compound; case; method; remark; out-of-plane polar off-centering of cations relative to anions in cation plane 8 [angstrom]
(0001)-oriented wurtzite AlN between shorted (110)-oriented molybdenum electrodes; 8 cation planes thick, bcc Mo strained to fit the film, abrupt single-domain model, polarized from bottom to top, with one N moved from the film's outermost layer into the electrode at the bottom interface, one per 42 Å², neutral cell, planes counted from the interface that the polarization points away from; r2SCAN+rVV10; not checked against measurements; 0.64